Co substituting for Ru at the metastable form of the coincidence interface of RuAl(110) with O-terminated α-quartz SiO2(0001), one solute atom per 1.26 nm², matched at 10:6 surface cells, rotated by 0°, SiO2 strained by 1.1% and -1% / DFT-PBEsol (remark: not checked against measurements; an idealized interface, with no sites tried inside the SiO2; the partner has distorted; the clean interface may be only metastable; the interface was relaxed in a higher electronic state; the solute relaxes over 1 Å off that site) / E$_{seg}$,min (from a substitutional site in bulk RuAl, negative if bound) -0.56 eV
Al-substituting S at the [001] symmetric tilt Σ5 (210) grain boundary in CsCl-type RuAl, substituting on the most open Al site, one solute atom per 1.19 nm² / DFT-r2SCAN (remark: not checked against measurements) / impurity segregation energy with respect to a substitutional lattice site in bulk RuAl (negative if bound) 0.56 eV
Si substituting for Ru at the coincidence interface of RuAl(110) with Ti-terminated TiN(111), one solute atom per 1.64 nm², matched at 13:21 surface cells, rotated by 11.3°, TiN strained by 1.7% and -1.2% / DFT-r2SCAN (remark: not checked against measurements; an idealized interface, with no sites tried inside the TiN) / E$_{seg}$,min (from a substitutional site in bulk RuAl, negative if bound) -0.43 eV
S substituting for Ru at the coincidence interface of RuAl(110) with Si-terminated 3C-SiC(111), one solute atom per 1.64 nm², matched at 13:20 surface cells, rotated by 16.1°, SiC strained by 0.8% and -1.3% / DFT-r2SCAN (remark: not checked against measurements; an idealized interface, with no sites tried inside the SiC; the host has moments that may be an artifact) / E$_{seg}$,min (from a substitutional site in bulk RuAl, negative if bound) -1.41 eV
P on the Ru site at the coincidence interface between RuAl(110) and Ta-terminated TaN(0001) in the WC structure, one solute atom per 1.51 nm², matched at 6:10 surface cells, rotated by 24.7°, TaN strained by 1.6% and -0.5% / DFT-PBEsol (remark: not checked against measurements; an idealized interface, with no sites tried inside the TaN; a lower, rearranged form isn't counted) / E$_{seg}$,min (from a substitutional site in bulk RuAl, negative if bound) -1.04 eV